DFT results

Task: estimate the r2SCAN+D4 result for the Hf$_2$CBr$_2$(0001) surface [P-3m1].
Answer: surface energy 0.11 J/m2

Q: What does r²SCAN give for Ca$_2$Y$_6$SbSe$_7$ [Fm-3m]?
A: The bulk modulus is 73 GPa.

Task: estimate the MPB, on r2SCAN+rVV10 with the gap of HSE06 result for CdBe$_2$Te$_3$ [Cc].
Answer: shortest wavelength at which a waveguide's dispersion is anomalous 683 nm

Task: estimate the r²SCAN result for MgSnVO$_3$F$_3$ [P2$_1$/c] (remark: the magnetic order is undecided).
Answer: largest atomic moment 1.47 μB, magnetisation 0.23 T and lead of parallel spins over the best other order 0.0 meV per magnetic atom